DFT results

GaNiNb (F-43m) was studied in r²SCAN, where its dE_g/dP equals -2.5 meV/GPa, its calculated hydrostatic deformation potential of the gap (dE_g/dlnV) equals 0.42 eV, its calculated change in the smallest direct energy gap per unit volumetric strain equals 0.42 eV and its B equals 171 GPa. SrAgZnGa2 (I-4m2) was studied in r²SCAN, where its B0 equals 61 GPa. MnNa4TeO6 (C2) was studied in r2SCAN+U, where its principal EFG component Vzz at the Mn site equals 3.51 ×10²¹ V/m², its asymmetry parameter of the electric field gradient at Mn equals 0.19, its Mn quadrupolar coupling magnitude equals 28.0 MHz, its highest-frequency Mn NQR line equals 8.34 MHz, its principal EFG component Vzz at the Te site equals -2.31 ×10²¹ V/m² and its asymmetry parameter of the electric field gradient at Te equals 0.05. Within r2SCAN+rVV10, C12H16N4Na (C2/c) is found to have an elastic stiffness C46 of -5.3 GPa. Within r²SCAN, TaNb12Al3 (Pmmm) is found to have a real part of the dielectric constant at a wavelength of 633 nm of -5.9 and an imaginary relative permittivity (2nk) at 633 nm of 28. Within r²SCAN, IrFe2Cr (I4/mmm) is found to have an imaginary dielectric function ε2 (interband only) at 3 eV of 26 and an imaginary dielectric function ε2 (interband only) at 5 eV of 7.6. Within r²SCAN, Fe3Ge (I4/mmm) is found to have a bare plasma frequency ωpl of 6.19 eV, a √⟨v_F²⟩ of 5.64 ×10⁵ m/s, a resistivity–mean free path product (ρλ) of 8.69 ×10⁻¹⁶ Ω m², a smallest principal plasma frequency of 6.17 eV, an ωp,max of 6.24 eV and a resistivity–mean free path product along the best axis of 8.53 ×10⁻¹⁶ Ω m². Within r2SCAN with spin–orbit coupling, V2AgCsCl8 (P-3) is found to have an orbital moment per V atom (M ∥ c) of -0.030 μ_B and a local orbital moment on V for spin quantisation along the a axis of -0.029 μ_B. Ir6YCaB4 (Pmmm) was studied in r²SCAN, where its shear elastic modulus equals 142 GPa, its Young's modulus equals 359 GPa, its Poisson's ratio σ equals 0.26, its density equals 13.8 g/cm3, its B equals 252 GPa and its AU equals 0.00. Within r2SCAN+rVV10 shifted to the HSE06 gap, PdSiSe3 (C2/m) is found to have a refractive index extrapolated to infinite wavelength of 2.87, an ε_inf of 8.24, an index of refraction at 589 nm of 3.46, a Δn(λ → ∞) of 0.565, a double refraction for 589 nm light of 0.900 and a direct optical absorption onset E_onset at 1 μm⁻¹ of 2.12 eV. Within r²SCAN, Ca2NiAl3 (P63/mmc) is found to have a R at λ = 450 nm of 59 %, a R at λ = 550 nm of 53 %, a R at λ = 633 nm of 55 % and a R at λ = 650 nm of 55 %. Within r2SCAN+U, SrCr3P4O14 (P21/c) is found to have an average net Bader charge per Sr atom of 1.74 e, an average net Bader charge per Cr atom of 1.56 e, an average net Bader charge per P atom of 3.88 e and an average net Bader charge per O atom of -1.57 e.